Computed values

With transition-state theory on rev-vdW-DF2//r²SCAN+rVV10, we obtain for TiCl4 adsorbed on TiN (100), bare (1.16 nm² periodic slab model) (remark: not checked against measurements) a molecular desorption activation energy from the local Arrhenius slope at 250 °C of 3.73 eV, a log10 of the first-order rate constant for molecular desorption in s⁻¹ at 150 °C of -25.9, a log10 of the first-order rate constant for molecular desorption in s⁻¹ at 250 °C of -17.4, a log10 of the first-order rate constant for molecular desorption in s⁻¹ at 350 °C of -11.7 and a log10 of the first-order rate constant for molecular desorption in s⁻¹ at 450 °C of -7.5.
Calculations on diethylzinc adsorbed on a-Al2O3 with a surface OH coverage of 7.2 per nm² (1.11 nm² periodic slab model) with transition-state theory on r²SCAN+rVV10 (remark: not checked against measurements; one patch of a glass that a learned potential made; the slab has a lower form) yield a molecular desorption activation energy from the local Arrhenius slope at 250 °C of 1.03 eV, a log10 of the prefactor of molecular desorption in s⁻¹ at 250 °C of 17.3, a log10 of the first-order rate constant for molecular desorption in s⁻¹ at 150 °C of 5.1, a log10 of the first-order rate constant for molecular desorption in s⁻¹ at 250 °C of 7.4, a log10 of the first-order rate constant for molecular desorption in s⁻¹ at 350 °C of 9.0 and a log10 of the first-order rate constant for molecular desorption in s⁻¹ at 450 °C of 10.1.
Calculations on MoO2Br2 adsorbed on hydroxylated monoclinic ZrO2(-111) with 4.5 bridging OH nm⁻² (1.33 nm² periodic slab model) with transition-state theory on r²SCAN+rVV10 (remark: not checked against measurements; includes a rearrangement of the surface; the adsorbed molecule has a nearly broken bond) yield a molecular desorption activation energy from the local Arrhenius slope at 250 °C of 2.59 eV, a log10 of the prefactor of molecular desorption in s⁻¹ at 250 °C of 18.1, a log10 of the first-order rate constant for molecular desorption in s⁻¹ at 150 °C of -12.7, a log10 of the first-order rate constant for molecular desorption in s⁻¹ at 250 °C of -6.8, a log10 of the first-order rate constant for molecular desorption in s⁻¹ at 350 °C of -2.8 and a log10 of the first-order rate constant for molecular desorption in s⁻¹ at 450 °C of 0.1.
With transition-state theory on r²SCAN+rVV10, we obtain for tricarbonyl(trimethylenemethane)ruthenium adsorbed on a full inhibitor layer of bis(dimethylamino)dimethylsilane (bound by SiMe2(NMe2)2 + H* → SiC4H12N* + C2H7N; 0.7 per nm²) on methylated amorphous SiO2 (a model of SiOCH), with 2.8 Si-CH3 and 1.4 OH per nm² (1.45 nm² cell) (remark: not checked against measurements; one patch of a glass that a learned potential made; the slab may have a lower form; with estimated vibrations) a molecular desorption activation energy from the local Arrhenius slope at 250 °C of 0.48 eV, a log10 of the prefactor of molecular desorption in s⁻¹ at 250 °C of 17.6, a log10 of the first-order rate constant for molecular desorption in s⁻¹ at 150 °C of 11.8 and a log10 of the first-order rate constant for molecular desorption in s⁻¹ at 250 °C of 13.0.
Calculations on Hf(NO3)4 adsorbed on a-TiO2 with a surface OH coverage of 4.1 per nm² (1.46 nm² periodic slab model) with transition-state theory on ωB97M-V//r²SCAN+rVV10 (remark: not checked against measurements; one patch of a glass that a learned potential made) yield a molecular desorption activation energy from the local Arrhenius slope at 250 °C of 1.72 eV, a log10 of the first-order rate constant for molecular desorption in s⁻¹ at 150 °C of -0.5, a log10 of the first-order rate constant for molecular desorption in s⁻¹ at 250 °C of 3.4, a log10 of the first-order rate constant for molecular desorption in s⁻¹ at 350 °C of 6.1 and a log10 of the first-order rate constant for molecular desorption in s⁻¹ at 450 °C of 8.0.
With transition-state theory on r²SCAN+rVV10, we obtain for HfI4 adsorbed on a full inhibitor layer of butanethiol (bound by BuSH + OH* → C4H9S* + H2O; 3.3 per nm²) on amorphous HfO2 with 6.7 OH per nm² (1.19 nm² cell) (remark: not checked against measurements; one patch of a glass that a learned potential made; with estimated vibrations) a molecular desorption activation energy from the local Arrhenius slope at 250 °C of 1.25 eV, a log10 of the prefactor of molecular desorption in s⁻¹ at 250 °C of 18.9, a log10 of the first-order rate constant for molecular desorption in s⁻¹ at 150 °C of 4.0, a log10 of the first-order rate constant for molecular desorption in s⁻¹ at 250 °C of 6.9 and a log10 of the first-order rate constant for molecular desorption in s⁻¹ at 350 °C of 8.8.
Calculations on RuO4 adsorbed on a full inhibitor layer of octylphosphonic acid (bound by OctPO3H2 + NH2* → PC8H18O3* + NH3; 4.3 per nm²) on amorphous Si3N4 with 4.3 NH2 and 4.3 NH per nm² (1.16 nm² cell) with transition-state theory on HSE06-D3(BJ)//r²SCAN+rVV10 (remark: not checked against measurements; one patch of a glass that a learned potential made; the slab has a lower form; with estimated vibrations) yield a molecular desorption activation energy from the local Arrhenius slope at 250 °C of 0.28 eV, a log10 of the first-order rate constant for molecular desorption in s⁻¹ at 150 °C of 12.0 and a log10 of the first-order rate constant for molecular desorption in s⁻¹ at 250 °C of 12.7.
Calculations on RuO4 adsorbed on a full inhibitor layer of hexanethiol (bound by HexSH → C6H13S* + ½ H2; 5.7 per nm²) on bare Ru(0001) surface (1.57 nm² periodic slab model) with transition-state theory on r²SCAN+rVV10 (remark: not checked against measurements; each molecule is taken to wait as the bound ion; the adsorbed precursor is ionized, so this holds only at about one per cell; with estimated vibrations) yield a molecular desorption activation energy from the local Arrhenius slope at 250 °C of 1.01 eV, a log10 of the prefactor of molecular desorption in s⁻¹ at 250 °C of 15.4, a log10 of the first-order rate constant for molecular desorption in s⁻¹ at 150 °C of 3.4, a log10 of the first-order rate constant for molecular desorption in s⁻¹ at 250 °C of 5.7 and a log10 of the first-order rate constant for molecular desorption in s⁻¹ at 350 °C of 7.2.
Calculations on RuO4 adsorbed on a full inhibitor layer of 1-hexyne (bound by BuCCH → C6H9* + ½ H2; 6.1 per nm²) on bare Cu(111) (1.48 nm² cell) with transition-state theory on optB88-vdW//r²SCAN+rVV10 (remark: not checked against measurements; each molecule is taken to wait as the bound ion; it binds more strongly between the inhibitors; the adsorbed precursor is ionized, so this holds only at about one per cell; with estimated vibrations) yield a molecular desorption activation energy from the local Arrhenius slope at 250 °C of 0.94 eV, a log10 of the first-order rate constant for molecular desorption in s⁻¹ at 150 °C of 4.1, a log10 of the first-order rate constant for molecular desorption in s⁻¹ at 250 °C of 6.3 and a log10 of the first-order rate constant for molecular desorption in s⁻¹ at 350 °C of 7.8.
Calculations on tetrakis(dimethylamido)hafnium adsorbed on a full inhibitor layer of (dimethylamino)trimethylsilane (bound by SiMe3(NMe2) → SiC5H14N* + ½ H2; 2.0 per nm²), less one molecule per cell, on bare W(110) surface (1.48 nm² periodic slab model) with transition-state theory on r²SCAN+rVV10 (remark: not checked against measurements; with estimated vibrations) yield a molecular desorption activation energy from the local Arrhenius slope at 250 °C of 2.43 eV, a log10 of the prefactor of molecular desorption in s⁻¹ at 250 °C of 23.7, a log10 of the first-order rate constant for molecular desorption in s⁻¹ at 150 °C of -5.3, a log10 of the first-order rate constant for molecular desorption in s⁻¹ at 250 °C of 0.3 and a log10 of the first-order rate constant for molecular desorption in s⁻¹ at 350 °C of 4.0.
Calculations on HfCl4 adsorbed on a full inhibitor layer of acetic acid (bound by AcOH + OH* → C2H3O2* + H2O; 4.1 per nm²) on native oxide of molybdenum, modeled as amorphous MoO3 with 4.1 OH per nm² (1.46 nm² periodic slab model) with transition-state theory on r²SCAN+rVV10 (remark: not checked against measurements; a structure isn't fully relaxed; one patch of a glass that a learned potential made; the reference layer relaxed to a lower form; with estimated vibrations) yield a molecular desorption activation energy from the local Arrhenius slope at 250 °C of 1.41 eV, a log10 of the prefactor of molecular desorption in s⁻¹ at 250 °C of 17.8, a log10 of the first-order rate constant for molecular desorption in s⁻¹ at 150 °C of 1.0, a log10 of the first-order rate constant for molecular desorption in s⁻¹ at 250 °C of 4.3 and a log10 of the first-order rate constant for molecular desorption in s⁻¹ at 350 °C of 6.4.
Calculations on tetrakis(dimethylamido)hafnium adsorbed on a full inhibitor layer of aniline (bound by aniline → C6H6N* + ½ H2; 2.6 per nm²) on bare Mo(110) surface (1.54 nm² periodic slab model) with transition-state theory on r²SCAN+rVV10 (remark: not checked against measurements; with estimated vibrations) yield a molecular desorption activation energy from the local Arrhenius slope at 250 °C of 0.78 eV, a log10 of the prefactor of molecular desorption in s⁻¹ at 250 °C of 19.1, a log10 of the first-order rate constant for molecular desorption in s⁻¹ at 150 °C of 9.8, a log10 of the first-order rate constant for molecular desorption in s⁻¹ at 250 °C of 11.6 and a log10 of the first-order rate constant for molecular desorption in s⁻¹ at 350 °C of 12.8.
Calculations on HfCl4 adsorbed on a full inhibitor layer of trimethoxy(propyl)silane (bound by Si(nPr)(OMe)3 → SiC5H13O2* + CH3O*; 1.3 per nm²), less one molecule per cell, on clean C54-TiSi2(001) (1.57 nm² periodic slab model) with transition-state theory on rev-vdW-DF2//r²SCAN+rVV10 (remark: not checked against measurements; the slab has a lower form; with estimated vibrations) yield a molecular desorption activation energy from the local Arrhenius slope at 250 °C of 3.54 eV, a log10 of the first-order rate constant for molecular desorption in s⁻¹ at 150 °C of -24.5, a log10 of the first-order rate constant for molecular desorption in s⁻¹ at 250 °C of -16.4 and a log10 of the first-order rate constant for molecular desorption in s⁻¹ at 350 °C of -11.0.
Calculations on MoCl5 adsorbed on AlN(0001) surface terminated by NH2 on three quarters of the top Al and by NH3 on the remaining quarter (1.00 nm² periodic slab model) with transition-state theory on r²SCAN+rVV10 (remark: not checked against measurements; includes a surface proton's move; the polar slab has an unscreened field) yield a molecular desorption activation energy from the local Arrhenius slope at 250 °C of 1.25 eV, a log10 of the prefactor of molecular desorption in s⁻¹ at 250 °C of 19.5, a log10 of the first-order rate constant for molecular desorption in s⁻¹ at 150 °C of 4.6, a log10 of the first-order rate constant for molecular desorption in s⁻¹ at 250 °C of 7.5, a log10 of the first-order rate constant for molecular desorption in s⁻¹ at 350 °C of 9.4 and a log10 of the first-order rate constant for molecular desorption in s⁻¹ at 450 °C of 10.8.